* ZrAl7 [Fm-3m]: r²SCAN absorption of a small sphere in water (400 to 700 nm) 11 μm²/μm³, absorption of a small sphere in water (700 to 1350 nm) 1.9 μm²/μm³
* ScHf3Pt12 [P4/mmm]: r²SCAN interband ε2 (0.5 eV) 13, interband ε2 (0.75 eV) 13, interband ε2 (1 eV) 11, interband ε2 (1.25 eV) 14, interband ε2 (1.5 eV) 20, interband ε2 (2 eV) 38
* Cs2SnI3Cl [Immm]: r2SCAN+rVV10 theoretical least direct gap 1.07 eV, theoretical band gap with spin-orbit coupling 0.97 eV
* PuVCl5 [P21/m]: r2SCAN+U+rVV10 band centre from the valence band top (filled shells, Cl 3p) -3.81 eV